Simulation summary

Calculations on Ag₂ZnSnS₄ [Pc] with HSE06 yield a computed band-gap energy of 1.82 eV.
Calculations on the (112̄1) face of Hf₆Zr₃N [P6₃/mcm] with r2SCAN yield a γ_surf of 2.06 J/m².